According to r2SCAN on r2SCAN+rVV10 geometries, a surface O atom (bonded to 2 Hf, and to C of the adsorbate; 0.8 Å below the adsorbate-free surface's top heavy atom) beside intact adsorbed C2H2 on hydroxylated m-HfO2(-111) with terminal and bridging OH coverages of 2.3 and 2.3 nm⁻² (surface coverage 0.76 nm⁻²) (remark: a bond of the surface opens) has a Bader charge of O (ground state) of -1.28 e and a Bader charge of O (with the core hole, counting its charge) of -0.77 e.